Calculated properties

When rhombohedral Sc7NCl12 (R-3, rhombohedral) is calculated with r2SCAN, the bulk modulus K is 34 GPa. When orthorhombic Cs3InBi2 (Ibam, orthorhombic) is calculated with r²SCAN+rVV10, the bulk modulus K is 11 GPa. We ran r2SCAN on Y2Ir2Al (C2/c) and found that its bulk modulus K is 123 GPa. We ran r2SCAN on SrAl4S7 (Pmn21) and found that its bulk modulus K is 21 GPa. We ran r2SCAN on hexagonal Ca3Ag3Au2 (P-62m, hexagonal) and found that its bulk modulus K is 56 GPa. We ran r2SCAN on VTe4O12 (P1) and found that its bulk modulus K is 58 GPa. When CsScP2S7 (C2) is calculated with r²SCAN+rVV10, the bulk modulus K is 20 GPa. When C8H12N12 (P21/c) is calculated with r²SCAN+rVV10, the bulk modulus K is 15 GPa. We ran r2SCAN on rhombohedral Er4YAl15 (R-3m, rhombohedral) and found that its bulk modulus K is 83 GPa. When tetragonal Ni9Zn2Ga (P4/mmm, tetragonal) is calculated with r2SCAN, the bulk modulus K is 196 GPa. We ran r2SCAN on orthorhombic InCrZrS3 (Cmcm, orthorhombic) and found that its bulk modulus K is 43 GPa. When RbLiHfS3 (Cmcm) is calculated with r2SCAN, the bulk modulus K is 39 GPa. We ran r2SCAN on orthorhombic ScRu2B3 (Cmcm, orthorhombic) and found that its bulk modulus K is 258 GPa. We ran r2SCAN on monoclinic Hf5TaC6 (C2/m, monoclinic) and found that its bulk modulus K is 262 GPa. We ran r²SCAN+U on double perovskite Ca2MnReO6 and found that its bulk modulus K is 141 GPa. We ran r2SCAN on monoclinic Sm4Mg3Co2 (P2/m, monoclinic) and found that its bulk modulus K is 44 GPa. When hexagonal Ni3InGa2 (P6/mmm, hexagonal) is calculated with r2SCAN, the bulk modulus K is 137 GPa. When tetragonal Ca3Zn2Ga (P4/mmm, tetragonal) is calculated with r2SCAN, the bulk modulus K is 39 GPa. We ran r2SCAN on Na4CaSi2Se6 (C2) and found that its bulk modulus K is 28 GPa. We ran r²SCAN+U on triclinic Ti5O8 (P1, triclinic) and found that its bulk modulus K is 183 GPa. When trigonal Ca3LaZn8 (P3m1, trigonal) is calculated with r2SCAN, the bulk modulus K is 56 GPa. We ran r2SCAN on orthorhombic Ag4Au3 (Immm, orthorhombic) and found that its bulk modulus K is 124 GPa. We ran r²SCAN+U on h-yttrium manganite (P6_3cm, hexagonal) and found that its bulk modulus K is 165 GPa. When tetragonal CaSc4Zn5 (P4/mmm, tetragonal) is calculated with r2SCAN, the bulk modulus K is 70 GPa.